At the r2SCAN+rVV10 level, the etch step (*Si)SiI3 + HCl(g) → *SiH + SiI3Cl(g) (HCl breaking the last Si-Si back bond) on H-terminated Si(111) (one H per surface Si atom) (1.15 nm² supercell) shows a change in the cell's outward dipole (at the transition state, from the surface before the step) of -0.14 e Å, a Hirshfeld charge of the reacting Cl atom (at the transition state) of -0.16 e, a Hirshfeld charge of the reacting H atom (at the transition state) of -0.02 e and a change in the cell's outward dipole (after the step, with any gaseous product gone, from the surface before the step) of 0.14 e Å.